First-principles data

When the reaction SiH2CH3* + H* → SiH2* + CH4(g) (elimination from an adsorbed fragment; the group's CH3 leaves with the other site's H) at the two atoms of one dimer (Ge-SiH2CH3 and Ge-H) on otherwise H-saturated Si(001)(2×1) (surface cell area 2.36 nm²) is calculated with rev-vdW-DF2//r2SCAN+rVV10 (remark: not checked against measurements), the reaction energy to infinitely separated products (best site among those sampled) is 0.86 eV.
When the reaction Ti(NH3)I* → Ti(NH2)(HI)* on N/Ti-terminated TiN(100) is calculated with RPBE//rev-vdW-DF2 (remark: this method puts whole depositions too far uphill), the reaction energy for separately adsorbed reactants and products is 1.37 eV.